Ga3Co2Mn in P4/mmm
functional: PBEsol
density of states within about 0.2 eV of the Fermi level: 0.431 states/eV per atom
spin polarisation near the Fermi level: -6.43 %
shear modulus (Hill average): 79.24 GPa
Young's modulus (Hill average): 206.7 GPa
elastic constant C11: 290.0 GPa
elastic constant C12: 107.1 GPa